First-principles data

Calculations on a Zn atom (with a share of the trapped electrons; neighbours O at 1.98, 2.04 and 2.08 Å; nearest metal Zn at 2.71 Å; 1.64 Å from the defect) at an O vacancy (charge 0; the missing O was bonded to 1 In and 2 Zn; nearest metals Zn at 1.6 Å, Zn at 1.7 Å, In at 1.9 Å, Zn at 3.0 Å and Zn at 3.0 Å) in a-In–Ga–Zn–O with cation ratio In:Ga:Zn = 1:3:6 with r2SCAN (remark: not checked against measurements; a learned potential made the glass; with the core hole its sign may differ) yield an initial-state Zn 1s binding-energy shift (relative to its element's mean in the defect-free film) of 1.08 eV and an initial-state Zn 1s binding-energy shift (relative to the same atom without the defect) of 1.22 eV. Calculations on an In atom (bonded to 6 O at 2.12 to 2.37 Å) in a-In–Ga–Zn–O with cation ratio In:Ga:Zn = 2:1:2 (quenched structure 4, no defects) with r2SCAN with semicore states (remark: such values missed their lab check, which had only other elements; a learned potential made the glass) yield a quadrupole coupling C_Q of ¹¹⁵In of 285 MHz. With PW6B95-D3(BJ)//ωB97X-D3(BJ) (ωB97X-V for some structures), we obtain for the gas-phase reaction MoOF4 + Si(CH3)(OSiH3)3 → MoO(CH3)F3 + SiF(OSiH3)3 (second reactant: a molecular model of a methyl; surface modeled: a low-k organosilicate) (remark: not checked against measurements; another of the model's groups binds in the highest saddle, which may lie too low) an activation enthalpy at 298 K (from separated reactants, singlet path) of 145.0 kJ/mol. With HSE06 on r2SCAN+rVV10 geometries, we obtain for a freestanding (100)-oriented ZrO2 thin film 8 cation layers thick, cut from the ferroelectric orthorhombic Pca2_1 phase (bulk P along [001], 2 surface oxygen per face per 26 Å² cell replaced, each by 2 fluorine atoms) (remark: not checked against measurements) a surface energy (mean of both faces, relative to the crystal and free HF and H2O at 0 K) of -1.1 J/m2, an energy relative to the bulk monoclinic (P21/c) phase and free HF and H2O at 0 K of -159.8 meV per cation, an energy of the crystal that it was cut from relative to the bulk monoclinic (P21/c) phase of 62.7 meV per cation, an energy change from the bare film (per O replaced by 2 F, taking up HF and giving off H2O, negative if favorable) of -1.998 eV, a magnitude of the difference between its faces' vacuum levels of 0.00 eV and a change in ionisation energy from the bare film (from the bulk band edge, mean of both faces) of 1.71 eV. With r2SCAN ΔSCF on r2SCAN+rVV10 geometries, we obtain for a C atom (bonded to 2 O, and to O and Hf of the surface) of intact adsorbed CO2 on OH-terminated m-HfO2(-111) (terminal OH: 2.3 nm⁻², bridging OH: 2.3 nm⁻²) (at a coverage of 0.76/nm²) (remark: not checked against measurements; at best metastable, as a reacted form is lower; less sure, as electrons probably drifted into a level that the hole pulls down) a core-level C 1s binding-energy shift (relative to C bonded to 2 O in gaseous CO2) of -2.83 eV and a final-state (screening) part of the C 1s shift (relative to C bonded to 2 O in gaseous CO2) of -2.87 eV. Calculations on an O vacancy in a stack of orthorhombic Hf0.5Zr0.5O2 between TiN(111) electrodes (8.6 Å from the electrode's outer plane at interface 2, in the orthorhombic Hf0.5Zr0.5O2, at a site bonded to 2 Hf + 1 Zr, 6.3×10¹³ per cm²) with r2SCAN (remark: one site in one model; far spins add noise; not checked against measurements) yield a formation energy at the electrode's Fermi level (against O2 molecules) of 6.68 eV, a scavenging energy to move this site's O into the electrode (negative if favourable) (between the electrode's inner atoms) of 7.82 eV, a scavenging energy to move this site's O into the electrode (negative if favourable) (in a vacancy of N that the electrode already has) of 1.81 eV and an energy to move this site's O to the nearer interface (negative if favourable) of 0.84 eV. With transition-state theory on r2SCAN+rVV10, we obtain for the reaction Si-N + H2O → Si-OH + H-N of one molecule with one Si-N bond in amorphous-phase Si4O5N2 (one site selected as typical, initial bond length 1.76 Å, attacked Si linked to 3 O and 1 N, leaving-group N to 3 Si at 111° and 119° to the bond being broken) (remark: not checked against measurements; a learned potential made the glass; may be several orders of magnitude too high; the highest of 2 saddles; no tunnelling or back reaction) a log10 of the rate constant in s⁻¹ (once the molecule is beside the bond, 25 °C) of -18.2 and a log10 of the rate per bond in s⁻¹ (in equilibrium with the gas at 1 bar, 25 °C) of -19.6. Calculations on the aqueous-phase reaction of Ge(OH)3-OH with HF and H3O⁺ that breaks the Ge–O bond (associative mechanism, 3 additional explicit waters, preformed etchant complex at 1 mol/L) with ωB97M-V/SMD//B3LYP-D4 (remark: this method missed its lab check) yield a gas-phase electronic part of the Gibbs energy barrier at 25 °C of -90.3 kJ/mol, a continuum solvation part of the Gibbs energy barrier at 25 °C of 52.3 kJ/mol, a zero-point part of the Gibbs energy barrier at 25 °C of 15.6 kJ/mol, a thermal enthalpy part of the Gibbs energy barrier at 25 °C of -4.5 kJ/mol and an entropic (-TΔS) part of the Gibbs energy barrier at 25 °C of 63.2 kJ/mol. Calculations on a V_N center in AlN (total spin moment of 0 μB in the +1 charge state and 1 μB in the 0 charge state) with DD-r2SCAN yield a transition level above valence band (+1/0) of 4.74 eV and a transition level below conduction band (+1/0) of 1.90 eV. With harmonic transition-state theory on RPBE//rev-vdW-DF2, we obtain for HCOOH* + O* → HCOO* + OH* on Mo(110) a log10 of the forward rate constant in s⁻¹ (200 °C, per site at unit coverages) of 10.3, a log10 of the forward rate constant in s⁻¹ (300 °C, per site at unit coverages) of 10.7, a log10 of the forward rate constant in s⁻¹ (400 °C, per site at unit coverages) of 11.0 and a log10 of the backward rate constant in s⁻¹ (300 °C, per site at unit coverages) of 10.9. Calculations on V_O near the interface of m-HfO2 (001) over amorphous SiO2 (at a depth of 6.2 Å in amorphous SiO2 from interface 1, 2-fold coordinated by Si) with r2SCAN (remark: one site in one model; shallow levels aren't counted; includes a wider rearrangement of the stack) yield a stable charge with the Fermi level at the VBM of monoclinic HfO2 of 2 e and a stable charge with the Fermi level at the CBM of monoclinic HfO2 of 0.00 e. Calculations on F on O's site in amorphous In-Ga-Zn oxide (In:Ga:Zn = 2:3:1) (at an O site originally bonded to Ga at 1.95 Å, Ga at 2.12 Å, In at 2.13 Å, In at 2.30 Å) with HISS (remark: a learned potential made the glass; not checked against measurements; one site in one model) yield a reaction energy of filling the O vacancy (negative if favourable) (from ½F2, charge 0 when empty and +1 when filled, Fermi level at the conduction band minimum) of -4.66 eV and a reaction energy of filling the O vacancy (negative if favourable) (from ½F2, charge +2 when empty and +1 when filled, Fermi level at the conduction band minimum) of -5.90 eV.